{"compound": "a free-standing (011) film of 8 cation layers cut from polar orthorhombic (Pca21) Hf0.5Zr0.5O2", "system": "polar axis c, Hf and Zr in alternate planes, at -3% biaxial strain, with 1 × (OH⁻ added on the positive face and H⁺ added on the negative face) per 35 Å² cell", "method": "r²SCAN+rVV10", "remark": "not checked against measurements; it may have no barrier to the lower form; only metastable", "surface energy (mean of both faces, relative to the equally strained crystal and free H2O at 0 K) [J/m2]": 1.36, "energy relative to the bulk monoclinic (P21/c) phase without strain and free H2O at 0 K [meV per cation]": 489.3, "energy above the lowest structure found for this film [meV per cation]": 14}
{"compound": "the aqueous oxidation of the Ga-P bond of GaCl2(H2O)-PH2 (a cluster model of GaP) by H2O2", "system": "3 further explicit waters, etchant at 1 mol/L, multistep oxidation", "method": "ωB97M-V/SMD//B3LYP-D4", "remark": "this method missed its lab check; includes the metal's uptake of water; the metal may hold too few waters", "Gibbs energy of the first transition state relative to the separated reactants (H transfer, 25 °C) [kJ/mol]": 67.7, "Gibbs energy of the first intermediate relative to the separated reactants (with the bond whole and no new group other than water on the metal, 25 °C) [kJ/mol]": 19.0, "Gibbs energy of the second transition state relative to the separated reactants (Ga-O forms and 3 H transfers, 25 °C) [kJ/mol]": 66.2, "Gibbs energy of the second intermediate relative to the separated reactants (with the bond whole and a new group other than water on the metal, 25 °C) [kJ/mol]": 19.2}
{"compound": "clean anatase TiO₂(101)", "system": "surface Ti atom (bonded to 5 O, and to Cl of the adsorbate; 0.8 Å below the adsorbate-free surface's top heavy atom; one of 3 alike) beside intact adsorbed TiCl4, areal coverage of 0.86 per square nanometer", "method": "HSE06 ΔSCF on r²SCAN+rVV10 geometries", "remark": "its lab check passed, but had no case like this; its calibration, in a metal, may not carry over; less sure, as electrons probably drifted into a level that the hole pulls down; less sure for a transition metal in a compound", "core-level Ti 2p3/2 binding energy (from the vacuum level of the adsorbate-free surface, calibrated to one measured line) [eV]": 463.65}
{"compound": "SiH(NMe2)3 adsorbed on bare Ta(110)", "system": "coverage 0.81 per nm², reacted: split into SiC6H18N3 (on Ta) and H (on Ta), 1 Si-H bond opened", "method": "vdW-DF2", "remark": "the same calculation in r2SCAN+rVV10 missed its lab check; other products may be lower", "reactive adsorption energy from the gas (negative if exothermic) [eV]": -2.05}